First-principles data

Crystal  Symmetry  Functional  Result
Y7Rh2Te2  Imm2  DFT-r2SCAN  per-atom electron population of the occupied Y(4d) states 2.0; centre of gravity of the occupied Y 4d states with respect to the Fermi energy -1.81 eV; per-atom electron population of the occupied Rh(4d) states 8.4; centre of gravity of the occupied Rh 4d states with respect to the Fermi energy -2.54 eV; per-atom electron population of the occupied Te(5s) states 1.6; centre of gravity of the occupied Te 5s states with respect to the Fermi energy -12.30 eV
Ni4Co2PdSe12  C2/m  r2SCAN+rVV10  formation energy per atom -0.31 eV per atom
Fe  R3̄m, no. 166  DFT-r2SCAN  N(EF) 0.92 per eV per atom
Cs₃(NH₃)₄H₃  I4̄3d, no. 220  DFT-r2SCAN  average volume per atom 12.8 Å³ per atom
Ti₅Sn₂C₃  R3̄m, no. 166  DFT-r2SCAN  PDOS(EF) of titanium 3d orbitals per eV per atom of Ti 0.55; PDOS(EF) of tin 5s orbitals per eV per atom of Sn 0.017; PDOS(EF) of tin 5p orbitals per eV per atom of Sn 0.16; PDOS(EF) of carbon 2p orbitals per eV per atom of C 0.039
Hf₂Fe₂Zn  Immm, no. 71  DFT-r2SCAN  fractional change in magnetic moment per fractional change in volume 1.72; bulk modulus of elasticity 130 GPa
FeCoNi₂  Cmmm, no. 65  DFT-r2SCAN  unscreened plasma energy of the conduction electrons 6.93 eV; minimum unscreened ħω_p over polarizations 6.72 eV; position of the lowest plasmon resonance 11.67 eV; plasmonic FOM (−Re ε/Im ε) at 633 nm 0.33; solar-weighted absorptance of an optically thick sample 32 %; luminous transmittance T_lum for a 10 nm thin film 18 %
TiCoSi  P-62m  DFT-r2SCAN  Co–Si nearest-neighbor distance 2.34 angstrom; Ti–Co nearest-neighbor distance 2.52 angstrom